| Crystal | Symmetry | Case | Functional | Remark | Result |
|---|---|---|---|---|---|
| orthorhombic Pd₂B | Pnnm, orthorhombic | - | LAK | not checked against measurements | ballistic-limit conductance per cross-sectional area, current crossing the (001) plane 0.421 ×10¹⁵ S/m²; ballistic-limit conductance per cross-sectional area, current crossing the (100) plane 0.579 ×10¹⁵ S/m²; ballistic-limit conductance per cross-sectional area, current crossing the (010) plane 0.853 ×10¹⁵ S/m²; ballistic-limit conductance per cross-sectional area, current crossing the (110) plane 0.689 ×10¹⁵ S/m²; ballistic-limit conductance per cross-sectional area, current crossing the (101) plane 0.509 ×10¹⁵ S/m²; ballistic-limit conductance per cross-sectional area, current crossing the (011) plane 0.538 ×10¹⁵ S/m² |
| α-cristobalite SiO₂(101) with 4.9 Q³ silanols/nm² | - | V atom (bonded to O and 3 Cl, and to O of the surface) of intact adsorbed VOCl3, at a coverage of 0.61/nm² | r2SCAN on r2SCAN+rVV10 geometries | less sure, as electrons probably drifted into a level that the hole pulls down | Bader atomic charge q(V) in the core-hole final state, hole charge counted 1.72 e; Bader electron gain ΔN of the adsorbate in response to core ionization (overestimates the transferred charge) 0.20 |